Q: What does r2SCAN meta-GGA give for Ca₂NiCu₃Sb₄ [P4̄m2, #115]?
A: The PDOS(E_F) of calcium 3d orbitals per eV per atom of Ca is 0.22, the PDOS(E_F) of nickel 3d orbitals per eV per atom of Ni is 0.86, the PDOS(E_F) of copper 3d orbitals per eV per atom of Cu is 0.11, the PDOS(E_F) of antimony 5s orbitals per eV per atom of Sb is 0.034 and the PDOS(E_F) of antimony 5p orbitals per eV per atom of Sb is 0.43.